Computed values

Zn2CdTeSe2 in Cmc2_1 was studied in r2SCAN+rVV10, where its magnetization M equals 0.00 μ_B/atom. CrBa24Si7O40 in I-4m2 was studied in r²SCAN, where its volume equals 16.8 Å³ per atom. Within r2SCAN+rVV10, the (001) facet of BaYAgSe3 (barium yttrium silver selenide) in Cmcm is found to have a surface energy of 0.74 J/m2. Within r2SCAN+rVV10, SbAsSe3 in Pnma is found to have a volume of 26.4 Å³ per atom. Within r²SCAN, the (631) facet of Fe8Co intermetallic in I4/mmm is found to have a surface energy of 2.67 J/m2. Within r²SCAN, Li2NaPS4 in I-42m is found to have a shallow-donor binding energy in the hydrogenic effective-mass approximation of 160.3 meV, a donor Bohr radius of 5.6 angstrom and an ε_static (point-charge screening) of 8.6. Within r²SCAN, the (210) facet of CaMgNi4 intermetallic in F-43m is found to have a surface energy of 1.58 J/m2. The (110) facet of CuZn2GaTe4 (copper zinc gallium telluride) in I-42m was studied in band alignment (HSE06, as a correction to r2SCAN+rVV10), where its HSE06 driving force for photocatalytic H₂ evolution at pH 7 equals 0.42 eV, its VBM offset below the O₂/H₂O redox level at pH 7 (HSE06) equals 0.10 eV and its minimum HSE06 band-edge margin of the lowest-energy surface for straddling the water redox potentials at neutral pH equals 0.10 eV. Sr16SbSi7O32 in P1 was studied in r2SCAN0, where its heat of formation equals -3.19 eV/atom. Within r²SCAN, an interstitial Mg atom in NdNi6Ge4 (neodymium nickel germanide) in P-6m2 (remark: with one Ni atom pushed out of its site) is found to have an insertion voltage for a single Mg atom of -1.21 V and an effective volume of one added magnesium atom of 29.0 Å³. Within HSE06, K2HoMoO8P in Ibca (remark: 4f levels left out) is found to have a calculated band gap E_g of 5.49 eV. ZnMnTi2O6 (zinc manganese titanium oxide) in R3 was studied in HSE06, where its magnetization M equals 0.00 μ_B/atom. orthorhombic CrHoO3 was studied in r2SCANh (remark: 4f moments left out), where its magnetization M equals 0.00 μ_B/atom. CaMg8Hg3Zn4S16 in I-4m2 was studied in r2SCANh, where its calculated band gap E_g equals 2.96 eV. 3R-MoSe2 was studied in r2SCAN+rVV10, where its shear elastic modulus equals 34 GPa and its Young's modulus E equals 83 GPa. Within r²SCAN, NiCr2Se4 (nickel chromium selenide) in Fd-3m is found to have a crystal density of 5.76 g cm⁻³, an energy relative to competing phases of 17 meV/atom, an E_coh of 3.78 eV/atom and a density of states at the Fermi energy of 0.63 per eV per atom. Zn5Al2S8 (zinc aluminum sulfide) in I-4m2 was studied in G0W0@r2SCAN (with r2SCAN's spin-orbit coupling added), where its calculated lowest direct energy gap at the G0W0 level including spin–orbit interaction equals 4.07 eV and its calculated difference between the direct and fundamental band gaps (G0W0+SOC) equals 0.00 eV. Within HSE06, Ti2VO5 (titanium vanadium oxide) in C2/c is found to have a calculated minimum vertical gap between the valence and conduction bands of 1.39 eV, a crystal density of 4.44 g cm⁻³ and an energy relative to competing phases of 18 meV/atom. Within r²SCAN, an interstitial N atom in La2MgNbO6 (lanthanum magnesium niobium oxide) in P2_1/c (remark: with one O atom pushed out of its site, with the framework broken) is found to have an E_bind (single N interstitial) of 0.34 eV. Hf4Bi3Te (hafnium bismuth telluride) in Pmmn was studied in r2SCAN+rVV10, for its lowest face, where its surface energy equals 0.26 J/m2 and its work function equals 4.42 eV. Within r²SCAN, HfTaMn intermetallic in I4mm is found to have a crystal density of 13.93 g cm⁻³, an energy relative to competing phases of 112 meV/atom, an E_coh of 5.84 eV/atom and a density of states at the Fermi energy of 0.84 per eV per atom. Sn at the Ga position in CuAu-ordered GaSb0.5As0.5 in P-4m2 was studied in a hydrogen-like model (on r2SCAN+rVV10's band mass) (remark: a hydrogen-like estimate), where its HSE06 energy separation between the deepest defect level and the nearest band edge equals 0.00 eV and its HSE06 tin donor ionization energy equals 0.00 eV. BaBS3 in P1 was studied in r2SCAN+rVV10, where its ε_static (point-charge screening) equals 8.7. Within r²SCAN, the (10-10) facet of Ta7Ru6B8 (tantalum ruthenium boride) in P6/m is found to have a surface energy of 3.28 J/m2.